Computed values

B2GP-PLYP-D3(BJ)//ωB97X-D3(BJ) run on formation of the N⁺/NH⁻ ion pair in electron collisions with free N2H molecules, parent molecule: diazenyl radical (remark: not checked against measurements; the neutral has a lower form) finished: thermodynamic threshold (T = 0 K) = 20.12 eV
r2SCAN-D4//ωB97X-D3(BJ) run on Cl⁺ fragment ion production via e⁻ + PF2Cl → PF2 + Cl⁺ + 2e⁻ in the gas phase (remark: not checked against measurements) finished: thermodynamic threshold (T = 0 K) = 16.71 eV
B2GP-PLYP-D3(BJ)//ωB97X-D3(BJ) run on the gas-phase dissociative ionization e⁻ + Rh(EtCp) → Rh + EtCp⁺ + 2 e⁻ (remark: not checked against measurements; a ground state's spin is unsure; an atom's spin-orbit lowering may be too small) finished: thermodynamic threshold (T = 0 K) = 10.99 eV
r2SCAN-D4//ωB97X-D3(BJ) run on gas-phase dissociative electron attachment e⁻ + ZnEt2 → ZnEt⁻ + C2H5 (remark: not checked against measurements) finished: thermodynamic threshold (T = 0 K) = 1.87 eV
ωB97M-V//ωB97X-D3(BJ) run on dissociative electron capture by gaseous TiOF2 to give TiOF⁻ and atomic fluorine (remark: not checked against measurements; a ground state's spin is unsure) finished: thermodynamic threshold (T = 0 K) = 4.89 eV
ωB97M-V//ωB97X-D3(BJ) run on gas-phase dissociative electron attachment e⁻ + IrCp(C4H6) → Ir(C4H6) + Cp⁻, ligand: butadiene (remark: not checked against measurements) finished: thermodynamic threshold (T = 0 K) = 3.76 eV
ωB97M-V//ωB97X-D3(BJ) run on gas-phase electron–WClBr4 collision process yielding the WBr4⁺ fragment ion, a neutral Cl atom and 2 free electrons (remark: not checked against measurements) finished: thermodynamic threshold (T = 0 K) = 10.55 eV
ωB97M-V//ωB97X-D3(BJ) run on I⁺ fragment ion production via e⁻ + FeI(CO)3 → Fe(CO)3 + I⁺ + 2e⁻ in the gas phase (remark: not checked against measurements; includes a large, rough spin-orbit shift; a ground state's spin is unsure) finished: thermodynamic threshold (T = 0 K) = 12.82 eV